First-principles data

HfPd8 (space group I4/mmm), +3% uniaxial deformation along [001] | HSE | average volume per atom: 15.5 A^3/atom